crystal & space group & case & theory & remark & result & measured \\
\hline
Cu2SiGeAs2Te2 & R3m & (2,2) superlattice & r2SCAN & - & computed bandgap energy 0.00 eV & - \\
Co2ZrSi2 & I4/mmm & - & r2SCAN & - & E_f -0.77 eV/atom & - \\
PbSiGe6C2 & Imm2 & 1 + 1 superlattice & GFN1-xTB (tight binding) & doubtful: it relaxed to a cell whose proportions differ from the given one's by over 8% & density of states within about 0.4 eV of the Fermi energy 0.280 states/eV per atom & - \\
wolframite-type MnMoO4 & - & - & r2SCAN0 & not the ground state & largest on-site spin moment 4.547 μ_B & - \\
Co6AlGa & P4/mmm & (1,1) superlattice & LDA & - & net magnetic moment μ 0.85 μB/atom & - \\
Hf2ZrTiN2 & P2/m & (2,2) superlattice & SevenNet-l3i5 (machine-learned potential) & - & Voigt–Reuss–Hill shear modulus 57.91 GPa; Young's modulus (Voigt–Reuss–Hill average) 157.4 GPa; Hill-averaged Poisson ratio 0.359; polycrystalline longitudinal elastic wave velocity v_l 5.247 km/s; aggregate shear-wave velocity V_S 2.460 km/s; Debye temperature from elastic constants 333.1 K & - \\
Co4ZrTiSi4 & Pmmn & (2,2) superlattice & PBEsol & - & E_f -0.79 eV/atom & - \\
CaCe3Se4 & Cmmm & - & PBEsol+SOC & - & density of states within about 0.4 eV of the Fermi energy 2.762 states/eV per atom; largest on-site spin moment 0.850 μ_B; maximum on-site orbital magnetic moment (absolute value) 0.798 μ_B & - \\
InGaPSb & P2221 & - & HLE16 & - & optical absorption threshold at 10 per micron 1.605 eV; reflectance at 589 nm 33.13 %; refractive index at 589 nm 3.363; extinction coefficient at 589 nm 1.040; refractive index at 193 nm 1.175; extinction coefficient at 193 nm 2.265 & - \\
Ca4Cu3Ag3Ga2 & R-3m & (1,1) superlattice & r2SCAN & - & mass per unit volume 5.707 g cm⁻³; nearest-neighbor distance averaged over all atoms 2.802 angstrom; length of lattice vector a 5.546 angstrom; c lattice constant 26.67 angstrom; average distance d_avg from Ag to the 6 nearest atoms 2.835 angstrom; average distance d_avg from Cu to the 6 nearest atoms 2.692 angstrom & - \\
MnCu2Ag2ZnAl2 & P4mm & (1,1) superlattice & vdW-DF-cx & - & net magnetic moment μ 0.43 μB/atom & - \\
WCo5 & Cmmm & - & PBEsol & - & computed bandgap energy 0.00 eV & - \\
Ta2NiRh & P2/m & (4,4) superlattice & r2SCAN & - & mass per unit volume 14.54 g cm⁻³; nearest-neighbor distance averaged over all atoms 2.667 angstrom; length of lattice vector a 4.760 angstrom; length of lattice vector b 2.792 angstrom; c lattice constant 17.99 angstrom; ∠(a, c) of the conventional cell 90.04 deg & - \\
rock salt InP & - & - & PBEsol & - & computed bandgap energy 0.00 eV & InP (phase not stated): band gap 1.35 eV (direct, approximate) \\
TaPt2Ni & I4/mmm & - & WC & - & E_f -0.66 eV/atom & - \\
fluorite-type PtAl2 & Fm-3m & - & LDA & - & density of states within about 0.4 eV of the Fermi energy 0.387 states/eV per atom & - \\
V6GaNi & Pm-3 & 1 + 1 superlattice & PET-OMat-S (machine-learned potential) & - & Debye temperature from elastic constants 460.2 K & - \\
HfTiIr2 & Pmmm & (3,3) superlattice & r2SCAN & - & E_f -0.98 eV/atom & - \\
TiNi4 & R-3m & - & mBEEF & - & net magnetic moment μ 0.40 μB/atom & - \\
Ni3GeTe2 & - & sheet & r2SCAN+rVV10 & - & computed bandgap energy 0.00 eV & - \\
SrCuSi2 & Cmcm & - & HSE06 & - & density of states within about 0.4 eV of the Fermi energy 0.251 states/eV per atom & - \\
Sc2Te3 & I41md & - & r2SCAN & - & E_f -1.12 eV/atom & - \\
BaCaZn2Bi2H2 & Pm & 2 + 2 superlattice & PET-OMAD-S+D3(BJ) (machine-learned potential) & - & V/N 20.7 A^3/atom & - \\
B11 TiAu & P4/nmm & - & HSE06 & - & computed bandgap energy 0.00 eV & - \\